DFT results

At the HSE06 hybrid DFT level, interstitial Si near the interface of HfO2/SiO2 on Si(001) (2.6 Å into the amorphous SiO2 from interface 1, the upper (001) face of Si against SiO2, bonded to 2 O at charge +2, bonded to 1 O + 2 Si at charge -2) (remark: one site in one model; the defect moves or rebonds away from this site) shows a total spin magnetization in charge state 0 of 0.00 μB, a shortest bond length of the Si atom, to O, charge state 0 of 1.631 Å and an IAO charge of the Si atom, charge state 0 of 0.90 e.

At the HSE06 hybrid DFT level, a V_O–2H complex near the interface of SiO₂ on the polar GaN faces (depth 1.4 Å in a-SiO₂ from interface 2 with the N face (0001̄) of GaN) (remark: one site in one model) shows a total spin magnetization in charge state 0 of 0.00 μB.

According to HSE06 hybrid DFT, the F-decorated V_O near the interface between the (100) face of orthorhombic Hf₀.₅Zr₀.₅O₂ and amorphous SiO₂ (depth into orthorhombic Hf₀.₅Zr₀.₅O₂ from interface 1: 5.9 Å) (remark: one site in one model) has a total spin magnetization in charge state 0 of 1 μB, a shortest bond length of the F atom, to Zr, charge state 0 of 2.183 Å, an IAO charge of the F atom, charge state 0 of -0.51 e and a largest atomic Hirshfeld spin population, on Zr, charge state 0 of 0.33 μB.

According to HSE06 hybrid DFT, interstitial hydrogen near the interface of SiO₂ with Si₀.₇₅Ge₀.₂₅(110) pseudomorphically strained to Si (0.3 Å into Si₀.₇₅Ge₀.₂₅ from interface 1, Si coordination 2 (charge +1) and 1 (charge -1)) (remark: one site in one model) has a total spin magnetization in charge state -1 of 0.00 μB, a shortest bond length of the H atom, to Si, charge state -1 of 1.547 Å and an IAO charge of the H atom, charge state -1 of -0.21 e.

At the HSE06 hybrid DFT level, hydrogen at an interstitial site near the junction of orthorhombic-phase HfO₂(100) and amorphous SiO₂ (host a-SiO₂, depth from interface 2: 2.8 Å, bonded neighbors: 1 O at q = +1, 1 Hf and 1 Si at q = -1) (remark: one site in one model) shows a total spin magnetization in charge state 0 of 1 μB, an IAO charge of the H atom, charge state 0 of 0.01 e and a largest atomic Hirshfeld spin population, on H, charge state 0 of 0.90 μB.

According to HSE06 hybrid DFT, O-site C with added H close to the a-HfO₂/a-In₃GaZn₂O₈ interface (in the amorphous In₃GaZn₂O₈, 2.5 Å away from interface 1) (remark: one site in one model) has a total spin magnetization in charge state +1 of 0.00 μB.

At the HSE06 hybrid DFT level, interstitial C near the interface of Al2O3 on 4H-SiC(0001) (0.5 Å into the amorphous Al2O3 from interface 2, the C face, (000-1), of 4H-SiC against Al2O3, bonded to 1 C + 3 Si at charge +2, bonded to 2 Al + 1 C + 1 Si at charge -4) (remark: one site in one model; involves a charge that breaks a bond of the interface's own) shows a total spin magnetization in charge state -2 of 0.00 μB, a shortest bond length of the C atom, to O, charge state -2 of 1.325 Å and an IAO charge of the C atom, charge state -2 of 0.13 e.

At the HSE06 hybrid DFT level, a regular As–As bond with a single additional S atom, near the Al₂O₃/As-terminated In₀.₅Ga₀.₅As(001) interface (1.2 Å deep in In₀.₅Ga₀.₅As, interface 1, top As-terminated In₀.₅Ga₀.₅As(001)/Al₂O₃ interface) (remark: one site in one model; the passivant doesn't stay bonded at the defect) shows a total spin magnetization in charge state 0 of 0.00 μB, a shortest bond length of the S atom, to Al, charge state 0 of 2.332 Å and an IAO charge of the S atom, charge state 0 of -0.36 e.

According to HSE06 hybrid DFT, V_In near the Al₂O₃/In-terminated InP(001) interface (depth 1.2 Å into InP from interface 1 (top cation-terminated InP(001)/Al₂O₃ interface), bonded to 2 O and 2 P) (remark: one site in one model; the defect moves or rebonds away from this site) has a total spin magnetization in charge state 0 of 1 μB, a min. O-P distance across vacancy (charge state 0) of 1.58 Å and a largest atomic Hirshfeld spin population, on In, charge state 0 of 0.37 μB.

At the HSE06 hybrid DFT level, interstitial Ga near the a-Al₂O₃/a-InGa₃Zn₂O₈ interface (6.8 Å into the amorphous InGa3Zn2O8 from interface 1, bonded to 4 O at charge +3, bonded to 1 In + 3 O at charge +1) (remark: one site in one model) shows a total spin magnetization in charge state +2 of 1 μB, a shortest bond length of the Ga atom, to O, charge state +2 of 1.784 Å, an IAO charge of the Ga atom, charge state +2 of 0.83 e and a largest atomic Hirshfeld spin population, on Ga, charge state +2 of 0.25 μB.

At the HSE06 hybrid DFT level, Te-site Nb in free-standing 2H-MoTe₂ single layer (remark: such sites, shapes and spins missed their lab check) shows a net spin magnetic moment (q = +1) of 0.0 μB, a shortest Nb–Mo bond length, charge state +1 of 2.55 Å, a Bader partial charge on the Nb atom, cell charge +1 of 0.79 e, a net spin magnetic moment (q = 0) of 1 μB, a shortest Nb–Mo bond length, charge state 0 of 2.54 Å and a Bader partial charge on the Nb atom, cell charge 0 of 0.88 e.

At the HSE06 hybrid DFT level, a carbon vacancy close to the interface between a SiO₂ overlayer and 4H-SiC(11̄00) (2.0 Å past interface 1 into 4H-SiC, position bonded to 4 silicon atoms) (remark: one site in one model; the defect moves or rebonds away from this site) shows a total spin magnetization in charge state +2 of 0.00 μB and a nearest Si–Si spacing across the vacancy for q = +2 of 3.15 Å.